1. amorphous oxide with a metal composition of In:Ga:Zn = 3:1:2, O atom (bonded to 1 In, 1 Ga and 2 Zn; 3.74 Å from the defect) at interstitial H (charge +1; as a hydroxyl; nearest metals Ga at 2.7 Å, In at 2.8 Å, In at 2.8 Å, In at 2.8 Å and Zn at 2.9 Å): r²SCAN (remark: such values missed their lab check; a learned potential made the glass; includes a lasting rearrangement of the glass) ¹⁷O C_Q 3.18 MHz, EFG tensor asymmetry 0.53
2. amorphous oxide with a metal composition of In:Ga:Zn = 1:3:2, O atom (bonded to 2 Ga and 1 Zn at 1.83 to 1.95 Å), quenched structure 2, no defects: LAK on r²SCAN geometries (remark: such values missed their lab check; a learned potential made the glass) ¹⁷O C_Q 4.82 MHz
3. amorphous InGaZnO4, O atom (bonded to 1 In and 2 Ga; 2.84 Å from the defect) at an O vacancy holding two H (charge 0; as two H on metals; the missing O was bonded to 1 Ga and 3 Zn; nearest metals Zn at 1.7 Å, Zn at 1.9 Å, Zn at 2.5 Å, Ga at 3.1 Å and In at 3.4 Å): HSE06 on r²SCAN geometries (remark: such values missed their lab check; a learned potential made the glass) ¹⁷O C_Q 5.95 MHz
4. amorphous oxide with a metal composition of In:Ga:Zn = 2:1:2, O atom (bonded to 3 In and 1 Zn; 3.20 Å from the defect) at interstitial H (charge +1; as a hydroxyl; nearest metals In at 2.6 Å, In at 2.7 Å, Zn at 2.7 Å, Zn at 2.8 Å and Zn at 3.0 Å): HSE06 on r²SCAN geometries (remark: such values missed their lab check; a learned potential made the glass) ¹⁷O C_Q 3.38 MHz
5. amorphous oxide with a metal composition of In:Ga:Zn = 4:2:3, O atom (bonded to 3 In; 3.03 Å from the defect) at interstitial H (charge -1; as H on metal; nearest metals Zn at 1.6 Å, In at 2.1 Å, In at 2.9 Å, In at 3.0 Å and In at 3.1 Å): HSE06 on r²SCAN geometries (remark: such values missed their lab check; a learned potential made the glass; usually not the lowest form at this charge) ¹⁷O C_Q 3.85 MHz
6. amorphous oxide with a metal composition of In:Ga:Zn = 5:1:6, O atom (bonded to 4 Zn; 3.14 Å from the defect) at an O vacancy holding two H (charge +2; as one H on metal and a hydroxyl; the missing O was bonded to 2 In and 1 Ga; nearest metals Ga at 1.7 Å, In at 2.1 Å, Zn at 3.2 Å, In at 3.3 Å and Zn at 3.4 Å): r²SCAN (remark: such values missed their lab check; a learned potential made the glass; the sign means little, as η is near 1) ¹⁷O C_Q 2.55 MHz, EFG tensor asymmetry 0.90
7. amorphous indium-zinc oxide (1:1 In:Zn), O atom (bonded to 4 In; 3.24 Å from the defect) at interstitial H (charge +1; as a hydroxyl; nearest metals Zn at 2.5 Å, Zn at 2.5 Å, In at 2.8 Å, In at 2.9 Å and In at 3.1 Å): LAK on r²SCAN geometries (remark: such values missed their lab check; a learned potential made the glass) ¹⁷O C_Q -1.56 MHz
8. amorphous oxide with a metal composition of In:Ga:Zn = 1:1:2, O atom (bonded to 2 Ga and 1 Zn; 2.97 Å from the defect) at an O vacancy holding one H (charge +1; as H on metal; the missing O was bonded to 2 Ga and 1 Zn; nearest metals Ga at 1.7 Å, Ga at 1.9 Å, Zn at 2.0 Å, In at 3.2 Å and Zn at 3.4 Å): LAK on r²SCAN geometries (remark: such values missed their lab check; a learned potential made the glass) ¹⁷O C_Q 4.42 MHz
9. amorphous In-Ga-Zn oxide (In:Ga:Zn = 3:1:1), O atom (bonded to 2 In and 2 Ga; 3.59 Å from the defect) at an O vacancy (charge +2; the missing O was bonded to 2 In and 2 Zn; nearest metals Zn at 2.2 Å, In at 2.4 Å, In at 2.5 Å, Zn at 2.7 Å and Ga at 3.4 Å): HSE06 on r²SCAN geometries (remark: such values missed their lab check; a learned potential made the glass) ¹⁷O C_Q 5.07 MHz
10. amorphous indium-gallium oxide (3:1 In:Ga), O atom (bonded to 3 In and 1 Ga at 1.86 to 2.27 Å), quenched structure 2, no defects: r²SCAN with semicore states (remark: such values missed their lab check; a learned potential made the glass) ¹⁷O C_Q -1.91 MHz
11. amorphous oxide with a metal composition of In:Ga:Zn = 10:1:1, O atom (bonded to 4 In; 3.49 Å from the defect) at interstitial H (charge -1; as a hydroxyl; nearest metals In at 2.6 Å, Ga at 2.7 Å, In at 2.7 Å, In at 3.1 Å and Zn at 3.2 Å): r²SCAN (remark: such values missed their lab check; a learned potential made the glass; metals trap two of the electrons, and in HSE06 such forms are almost never as stable as charge +1; includes a lasting rearrangement of the glass; the sign means little, as η is near 1) ¹⁷O C_Q -1.71 MHz, EFG tensor asymmetry 0.97
12. amorphous indium-gallium oxide (1:1 In:Ga), O atom (of a hydroxyl; neighbours Ga at 1.89 Å (which has 4 O), In at 2.28 Å (6 O); H at 0.971 Å; 0.97 Å from the defect) at an O vacancy holding two H (charge +2; as one H on metal and a hydroxyl; the missing O was bonded to 1 In and 2 Ga; nearest metals Ga at 1.8 Å, Ga at 1.9 Å, In at 2.4 Å, Ga at 3.4 Å and In at 3.8 Å): HSE06 on r²SCAN geometries (remark: such values missed their lab check; a learned potential made the glass) ¹⁷O C_Q -7.36 MHz, EFG tensor asymmetry 0.77
13. In2O3 in the amorphous state, O atom (bonded to 4 In; to 3 In without the defect; 2.50 Å from the defect) at interstitial H (charge -1; as H on metal; nearest metals In at 1.8 Å, In at 2.0 Å, In at 2.8 Å, In at 3.2 Å and In at 3.3 Å): r²SCAN (remark: such values missed their lab check; a learned potential made the glass; usually not the lowest form at this charge) ¹⁷O C_Q 3.93 MHz, EFG tensor asymmetry 0.89
14. Ga2O3 in the amorphous state, O atom (bonded to 3 Ga; 2.64 Å from the defect) at an O vacancy holding one H (charge +1; as H on metal; the missing O was bonded to 3 Ga; nearest metals Ga at 1.7 Å, Ga at 2.5 Å, Ga at 2.6 Å, Ga at 3.6 Å and Ga at 3.6 Å): LAK on r²SCAN geometries (remark: such values missed their lab check; a learned potential made the glass; includes a lasting rearrangement of the glass) ¹⁷O C_Q 5.98 MHz
15. amorphous In-Ga-Zn oxide (In:Ga:Zn = 1:1:4), O atom (bonded to 2 In and 2 Zn; 2.90 Å from the defect) at interstitial H (charge -1; as H on metal; nearest metals Zn at 1.6 Å, Zn at 1.7 Å, Zn at 2.9 Å, Ga at 3.2 Å and In at 3.5 Å): HSE06 on r²SCAN geometries (remark: such values missed their lab check; a learned potential made the glass; usually not the lowest form at this charge; includes a lasting rearrangement of the glass) ¹⁷O C_Q -3.17 MHz
16. amorphous indium-gallium oxide (1:2 In:Ga), O atom (bonded to 1 In and 2 Ga at 1.82 to 2.18 Å), quenched structure 1, no defects: HSE06 on r²SCAN geometries (remark: such values missed their lab check; a learned potential made the glass) ¹⁷O C_Q 4.62 MHz